{"formula": "free pair of neutral helium and rhodium atoms", "case": "lowest electronic state found, classical scattering by the repulsive part of the potential, by centre-of-mass energy", "xc": "scalar-relativistic CCSD(T)", "remark": "not checked against measurements; less sure, as one determinant describes the pair poorly", "momentum-transfer cross section (at 100 eV) [Å²]": 1.50, "momentum-transfer cross section (at 300 eV) [Å²]": 0.789, "momentum-transfer cross section (at 1000 eV) [Å²]": 0.333, "momentum-transfer cross section (at 3000 eV) [Å²]": 0.119}
{"formula": "an isolated pair of neutral Ag and Lu atoms", "case": "lowest electronic state found, classical scattering by the repulsive part of the potential, by centre-of-mass energy", "xc": "scalar-relativistic PBE0", "remark": "not checked against measurements", "momentum-transfer cross section (at 100 eV) [Å²]": 5.00, "momentum-transfer cross section (at 300 eV) [Å²]": 3.27, "momentum-transfer cross section (at 1000 eV) [Å²]": 1.93, "momentum-transfer cross section (at 3000 eV) [Å²]": 1.10}
{"formula": "free pair of neutral chromium and osmium atoms", "case": "lowest electronic state found, classical scattering by the repulsive part of the potential, by centre-of-mass energy", "xc": "scalar-relativistic ωB97M-V", "remark": "not checked against measurements", "momentum-transfer cross section (at 100 eV) [Å²]": 3.90, "momentum-transfer cross section (at 300 eV) [Å²]": 2.61, "momentum-transfer cross section (at 1000 eV) [Å²]": 1.53, "momentum-transfer cross section (at 3000 eV) [Å²]": 0.844}
{"formula": "free pair of neutral helium and scandium atoms", "case": "lowest electronic state found, classical scattering by the repulsive part of the potential, by centre-of-mass energy", "xc": "scalar-relativistic r2SCAN", "remark": "not checked against measurements", "momentum-transfer cross section (at 100 eV) [Å²]": 1.28, "momentum-transfer cross section (at 300 eV) [Å²]": 0.579, "momentum-transfer cross section (at 1000 eV) [Å²]": 0.211, "momentum-transfer cross section (at 3000 eV) [Å²]": 0.0647}
{"formula": "free pair of neutral argon and bismuth atoms", "case": "lowest electronic state found, classical scattering by the repulsive part of the potential, by centre-of-mass energy", "xc": "scalar-relativistic r2SCAN", "remark": "not checked against measurements", "momentum-transfer cross section (at 100 eV) [Å²]": 5.08, "momentum-transfer cross section (at 300 eV) [Å²]": 3.03, "momentum-transfer cross section (at 1000 eV) [Å²]": 1.59, "momentum-transfer cross section (at 3000 eV) [Å²]": 0.811}
{"formula": "an isolated pair of neutral K and Hg atoms", "case": "lowest electronic state found, classical scattering by the repulsive part of the potential, by centre-of-mass energy", "xc": "scalar-relativistic ωB97M-V", "remark": "not checked against measurements", "momentum-transfer cross section (at 100 eV) [Å²]": 4.68, "momentum-transfer cross section (at 300 eV) [Å²]": 2.84, "momentum-transfer cross section (at 1000 eV) [Å²]": 1.55, "momentum-transfer cross section (at 3000 eV) [Å²]": 0.804}
{"formula": "an isolated pair of neutral Pt and Au atoms", "case": "lowest electronic state found, classical scattering by the repulsive part of the potential, by centre-of-mass energy", "xc": "scalar-relativistic MP2", "remark": "not checked against measurements", "momentum-transfer cross section (at 100 eV) [Å²]": 5.77, "momentum-transfer cross section (at 300 eV) [Å²]": 3.87}
{"formula": "free pair of neutral barium and platinum atoms", "case": "lowest electronic state found, classical scattering by the repulsive part of the potential, by centre-of-mass energy", "xc": "scalar-relativistic PBE0", "remark": "not checked against measurements", "momentum-transfer cross section (at 100 eV) [Å²]": 5.61, "momentum-transfer cross section (at 300 eV) [Å²]": 3.82, "momentum-transfer cross section (at 1000 eV) [Å²]": 2.27, "momentum-transfer cross section (at 3000 eV) [Å²]": 1.28}
{"formula": "an isolated pair of neutral Sc and Ta atoms", "case": "lowest electronic state found, classical scattering by the repulsive part of the potential, by centre-of-mass energy", "xc": "scalar-relativistic MP2", "remark": "not checked against measurements; less sure, as one determinant describes the pair poorly; far from CCSD(T), as second order isn't enough", "momentum-transfer cross section (at 100 eV) [Å²]": 4.05, "momentum-transfer cross section (at 300 eV) [Å²]": 2.59, "momentum-transfer cross section (at 1000 eV) [Å²]": 1.45, "momentum-transfer cross section (at 3000 eV) [Å²]": 0.769}
{"formula": "free pair of neutral carbon and krypton atoms", "case": "lowest electronic state found, classical scattering by the repulsive part of the potential, by centre-of-mass energy", "xc": "scalar-relativistic ωB97M-V", "remark": "not checked against measurements", "momentum-transfer cross section (at 100 eV) [Å²]": 2.58, "momentum-transfer cross section (at 300 eV) [Å²]": 1.43, "momentum-transfer cross section (at 1000 eV) [Å²]": 0.632, "momentum-transfer cross section (at 3000 eV) [Å²]": 0.267}
{"formula": "free pair of neutral chromium and lanthanum atoms", "case": "lowest electronic state found, classical scattering by the repulsive part of the potential, by centre-of-mass energy", "xc": "scalar-relativistic MP2", "remark": "not checked against measurements; less sure, as one determinant describes the pair poorly; far from CCSD(T), as second order isn't enough", "momentum-transfer cross section (at 100 eV) [Å²]": 4.15, "momentum-transfer cross section (at 300 eV) [Å²]": 2.69, "momentum-transfer cross section (at 1000 eV) [Å²]": 1.49, "momentum-transfer cross section (at 3000 eV) [Å²]": 0.784}
{"formula": "an isolated pair of neutral Mg and Mn atoms", "case": "lowest electronic state found, classical scattering by the repulsive part of the potential, by centre-of-mass energy", "xc": "scalar-relativistic ωB97M-V", "remark": "not checked against measurements", "momentum-transfer cross section (at 100 eV) [Å²]": 2.95, "momentum-transfer cross section (at 300 eV) [Å²]": 1.64, "momentum-transfer cross section (at 1000 eV) [Å²]": 0.744, "momentum-transfer cross section (at 3000 eV) [Å²]": 0.340}
{"formula": "free pair of neutral titanium and barium atoms", "case": "lowest electronic state found, classical scattering by the repulsive part of the potential, by centre-of-mass energy", "xc": "scalar-relativistic ωB97M-V", "remark": "not checked against measurements", "momentum-transfer cross section (at 100 eV) [Å²]": 4.75, "momentum-transfer cross section (at 300 eV) [Å²]": 2.90, "momentum-transfer cross section (at 1000 eV) [Å²]": 1.49, "momentum-transfer cross section (at 3000 eV) [Å²]": 0.766}
{"formula": "free pair of neutral selenium and mercury atoms", "case": "lowest electronic state found, classical scattering by the repulsive part of the potential, by centre-of-mass energy", "xc": "scalar-relativistic PBE0", "remark": "not checked against measurements", "momentum-transfer cross section (at 100 eV) [Å²]": 4.94, "momentum-transfer cross section (at 300 eV) [Å²]": 3.24, "momentum-transfer cross section (at 1000 eV) [Å²]": 1.86, "momentum-transfer cross section (at 3000 eV) [Å²]": 1.02}
{"formula": "free pair of neutral neon and silver atoms", "case": "lowest electronic state found, classical scattering by the repulsive part of the potential, by centre-of-mass energy", "xc": "scalar-relativistic ωB97M-V", "remark": "not checked against measurements", "momentum-transfer cross section (at 100 eV) [Å²]": 3.32, "momentum-transfer cross section (at 300 eV) [Å²]": 1.93, "momentum-transfer cross section (at 1000 eV) [Å²]": 0.961, "momentum-transfer cross section (at 3000 eV) [Å²]": 0.451}
{"formula": "free pair of neutral niobium and ruthenium atoms", "case": "lowest electronic state found, classical scattering by the repulsive part of the potential, by centre-of-mass energy", "xc": "scalar-relativistic PBE0", "remark": "not checked against measurements", "momentum-transfer cross section (at 100 eV) [Å²]": 4.34, "momentum-transfer cross section (at 300 eV) [Å²]": 2.96, "momentum-transfer cross section (at 1000 eV) [Å²]": 1.75, "momentum-transfer cross section (at 3000 eV) [Å²]": 0.928}